According to DFT (r2SCAN), monoclinic SrK$_3$F$_5$ in P2$_1$/c has an enthalpy of formation of -3.34 eV atom⁻¹.
At the DFT (r2SCAN) level, tetragonal InSe in I4/mmm shows an enthalpy of formation of -0.61 eV atom⁻¹. When InSe (rhombohedral, R3m) is measured, the formation enthalpy is -118 kJ/mol, or -0.6115 eV/atom (298 K).
According to DFT (r2SCAN), τ4-Al$_3$FeSi$_2$ in Pbcn has an enthalpy of formation of -0.15 eV atom⁻¹.
At the DFT (r2SCAN) level, monoclinic Al$_3$CuO$_6$ in P2$_1$/c shows an enthalpy of formation of -2.61 eV atom⁻¹.
At the r²SCAN+rVV10 level, AsTeF in P4/nmm shows an enthalpy of formation of -0.81 eV atom⁻¹.
According to hybrid DFT (HSE06), BaSr2Tc2O7 in I4/mmm has an enthalpy of formation of -2.38 eV atom⁻¹.
According to DFT (r2SCAN), orthorhombic Pd$_5$Ni$_3$Se in Amm2 has an enthalpy of formation of -0.03 eV atom⁻¹.
According to DFT (r2SCAN), TaVWCrAgAl in Amm2 has an enthalpy of formation of -0.06 eV atom⁻¹.